{"compound": "tetragonal RhPd₂Bi", "space_group": "No. 123", "method": "r2SCAN", "electrons per atom (filled shells, Rh 4d)": 8.5, "band centre from the Fermi level (filled shells, Rh 4d) [eV]": -2.06, "electrons per atom (filled shells, Pd 4d)": 9.3, "band centre from the Fermi level (filled shells, Pd 4d) [eV]": -2.91, "electrons per atom (filled shells, Bi 6s)": 1.7, "band centre from the Fermi level (filled shells, Bi 6s) [eV]": -11.58}
{"compound": "orthorhombic Pd₂GeAs", "space_group": "No. 26", "method": "r2SCAN", "electrons per atom (filled shells, Pd 4d)": 9.2, "band centre from the Fermi level (filled shells, Pd 4d) [eV]": -3.90, "electrons per atom (filled shells, Ge 4s)": 1.6, "band centre from the Fermi level (filled shells, Ge 4s) [eV]": -8.84, "electrons per atom (filled shells, Ge 4p)": 2.6, "band centre from the Fermi level (filled shells, Ge 4p) [eV]": -3.98}